## monoclinic Nd2Ta2O7Cl2(100) slab (C2/m, No. 12), Cl (out of OCl) termination above Nd, O (out of OCl) and O, from the bulk band edges
HSE06 results
remark: 4f levels left out
ionization energy: 8.82 eV

## orthorhombic Mg2GeSiN4 (Pmn21, No. 31), silicon vacancy defect (Vac(Si))
r2SCAN with HSE06 band edges results
remark: further charges may be stable
unpaired-electron count n_unp at a net charge of -3: 1
unpaired-electron count n_unp at a net charge of -4: 0.00